Computed values

Zn<sub>2</sub>AuNiSr [Cmcm] by MACE-MPA-0 (machine-learned potential) -> polycrystalline shear modulus in the Voigt-Reuss-Hill approximation 20.36 GPa, E<sub>VRH</sub> 55.11 GPa, maximum phonon frequency at Γ (simulation cell) 189.9 1/cm, energy relative to the composition-weighted average of SrAu<sub>2</sub>Zn<sub>2</sub> and SrNi<sub>2</sub>Zn<sub>2</sub> in their I4/mmm forms -17.95 meV/atom, ν (Hill average) 0.353, speed of sound (longitudinal, polycrystalline) 3.385 km/s
Ir$_{2}$BiSbP$_{2}$ [P2$_{1}$] by PET-OMat-S (machine-learned potential) -> polycrystalline shear modulus in the Voigt-Reuss-Hill approximation 80.34 GPa, E<sub>VRH</sub> 201.9 GPa, maximum phonon frequency at Γ (simulation cell) 461.4 1/cm, energy relative to the composition-weighted average of IrSbP and IrBiP in their P21/c forms 9.394 meV/atom, ν (Hill average) 0.257, speed of sound (longitudinal, polycrystalline) 4.730 km/s
Sr4BaS5 [I4/mmm] by PET-OMAD-S (machine-learned potential) -> polycrystalline shear modulus in the Voigt-Reuss-Hill approximation 29.90 GPa, E<sub>VRH</sub> 74.60 GPa, C<sub>11</sub> 86.80 GPa, C<sub>12</sub> 43.54 GPa, C<sub>13</sub> 17.46 GPa, C<sub>33</sub> 112.8 GPa
Ga<sub>2</sub>AlK<sub>3</sub>O<sub>6</sub> [C2/m] by GGA-PBEsol -> polycrystalline shear modulus in the Voigt-Reuss-Hill approximation 67.98 GPa, E<sub>VRH</sub> 172.1 GPa, ν (Hill average) 0.266, speed of sound (longitudinal, polycrystalline) 6.900 km/s, polycrystalline shear wave velocity 3.897 km/s
PdCo<sub>4</sub>Ni [P2/m] by PET-OMat-S (machine-learned potential) -> polycrystalline shear modulus in the Voigt-Reuss-Hill approximation 88.79 GPa, E<sub>VRH</sub> 229.7 GPa, ν (Hill average) 0.294, speed of sound (longitudinal, polycrystalline) 5.659 km/s, polycrystalline shear wave velocity 3.058 km/s, Debye temperature derived from elastic moduli 447.8 K
InLaSe<sub>2</sub> [Amm2] by PET-OMAD-S (machine-learned potential) -> polycrystalline shear modulus in the Voigt-Reuss-Hill approximation 25.10 GPa, E<sub>VRH</sub> 65.04 GPa, ν (Hill average) 0.295, speed of sound (longitudinal, polycrystalline) 3.614 km/s, polycrystalline shear wave velocity 1.947 km/s, Debye temperature derived from elastic moduli 219.0 K
Ag<sub>4</sub>TiY [Cmmm] by PET-OMat-S (machine-learned potential) -> polycrystalline shear modulus in the Voigt-Reuss-Hill approximation 24.81 GPa, E<sub>VRH</sub> 67.65 GPa, ν (Hill average) 0.363, speed of sound (longitudinal, polycrystalline) 3.783 km/s, polycrystalline shear wave velocity 1.752 km/s, Debye temperature derived from elastic moduli 218.4 K
CsNO<sub>3</sub> [R3m] by GGA-PBEsol -> polycrystalline shear modulus in the Voigt-Reuss-Hill approximation 4.82 GPa, E<sub>VRH</sub> 12.79 GPa, C<sub>11</sub> 29.00 GPa, C<sub>12</sub> 12.72 GPa, C<sub>13</sub> 10.88 GPa
Ru<sub>2</sub>HfSi [Fm-3m] by GGA-PBEsol -> polycrystalline shear modulus in the Voigt-Reuss-Hill approximation 116.2 GPa, E<sub>VRH</sub> 301.9 GPa, C<sub>11</sub> 446.4 GPa, C<sub>12</sub> 152.9 GPa, C<sub>44</sub> 99.32 GPa
Hg<sub>2</sub>CdSe<sub>3</sub> [Cmc2<sub>1</sub>] by GGA-PBEsol -> polycrystalline shear modulus in the Voigt-Reuss-Hill approximation 14.04 GPa, E<sub>VRH</sub> 38.59 GPa, maximum phonon frequency at Γ (simulation cell) 187.0 1/cm, ν (Hill average) 0.374, speed of sound (longitudinal, polycrystalline) 3.105 km/s, polycrystalline shear wave velocity 1.391 km/s
ordered AgI<sub>0.75</sub>Cl<sub>0.25</sub> [Pm-3m] by PET-OMAD-S (machine-learned potential) -> polycrystalline shear modulus in the Voigt-Reuss-Hill approximation 11.63 GPa, E<sub>VRH</sub> 32.21 GPa, maximum phonon frequency at Γ (simulation cell) 121.9 1/cm, ν (Hill average) 0.385, speed of sound (longitudinal, polycrystalline) 2.992 km/s, polycrystalline shear wave velocity 1.296 km/s
ordered Ta<sub>1.5</sub>Nb<sub>1.5</sub>Pt [R32] by GGA-PBEsol -> polycrystalline shear modulus in the Voigt-Reuss-Hill approximation 97.08 GPa, E<sub>VRH</sub> 255.7 GPa, C<sub>11</sub> 355.7 GPa, C<sub>12</sub> 158.1 GPa, C<sub>13</sub> 185.0 GPa, C<sub>33</sub> 325.9 GPa
RuCaO<sub>4</sub> [I4<sub>1</sub>/a] by MACE-MPA-0 (machine-learned potential) -> polycrystalline shear modulus in the Voigt-Reuss-Hill approximation 18.41 GPa, E<sub>VRH</sub> 50.23 GPa, ν (Hill average) 0.364, speed of sound (longitudinal, polycrystalline) 4.545 km/s, polycrystalline shear wave velocity 2.099 km/s, Debye temperature derived from elastic moduli 295.0 K
Bi<sub>2</sub>CdSrCs<sub>2</sub> [P-4m2] by SevenNet-l3i5 (machine-learned potential) -> polycrystalline shear modulus in the Voigt-Reuss-Hill approximation 3.51 GPa, E<sub>VRH</sub> 9.32 GPa, C<sub>11</sub> 17.96 GPa, C<sub>12</sub> 6.08 GPa, C<sub>13</sub> 6.12 GPa, C<sub>33</sub> 10.85 GPa
AlLuLa<sub>2</sub>O<sub>6</sub> [R-3] by SevenNet-l3i5 (machine-learned potential) -> polycrystalline shear modulus in the Voigt-Reuss-Hill approximation 61.22 GPa, E<sub>VRH</sub> 162.8 GPa, C<sub>11</sub> 271.1 GPa, C<sub>12</sub> 125.8 GPa, C<sub>13</sub> 97.82 GPa, C<sub>33</sub> 250.8 GPa
InSbO<sub>3</sub> [R3m] by PET-OMat-S (machine-learned potential) -> polycrystalline shear modulus in the Voigt-Reuss-Hill approximation 21.43 GPa, E<sub>VRH</sub> 58.28 GPa, C<sub>11</sub> 142.4 GPa, C<sub>12</sub> 87.38 GPa, C<sub>13</sub> 32.03 GPa, C<sub>33</sub> 84.66 GPa